Simulation summary

Task: estimate the HSE06 result for Cs2InBiI6 [Fm-3m].
Answer: calculated lowest direct bandgap 0.933 eV

Q: What does HSE06 give for the potassium indium bismuth iodide K₂InBiI₆ [R3]?
A: The cell volume per atom is 48.2 Å^3/atom.

Task: estimate the MS2 result for HfTi<sub>2</sub>C [Cmmm].
Answer: calculated band gap 0.00 eV

Task: estimate the r2SCAN+D3(BJ) result for BaSrNH [P6<sub>3</sub>mc].
Answer: ΔE<sub>f</sub> -0.57 eV/atom

Task: estimate the MACE-MPA-0 (machine-learned potential) result for Mg<sub>3</sub>Pd<sub>4</sub>Cd<sub>2</sub> [P-3m1] (on the lattice of Mg3Pd4In2).
Answer: elastic stiffness coefficient c<sub>44</sub> 22.19 GPa, Poisson's ratio (Voigt–Reuss–Hill average) 0.374, polycrystalline longitudinal elastic wave velocity v<sub>l</sub> 3.764 km s⁻¹, transverse wave speed c<sub>T</sub> in a polycrystalline solid 1.686 km s⁻¹ and Debye temperature (elastic) 218.1 K

Q: What does r2SCAN give for CdZn<sub>4</sub>S<sub>3</sub>Se<sub>2</sub> [I-4m2]?
A: The reciprocal of the direction-averaged inverse hole effective mass is 0.389 m0.

Q: What does PBEsol give for arsenopyrite-type iridium pernitride (-1.5% biaxial strain in the (100) plane)?
A: The calculated lowest direct bandgap is 0.961 eV.

Task: estimate the PBE0 result for Pd<sub>2</sub>TeSeO<sub>6</sub> [Cm] (-1% uniaxial strain along [010]).
Answer: calculated band gap 3.33 eV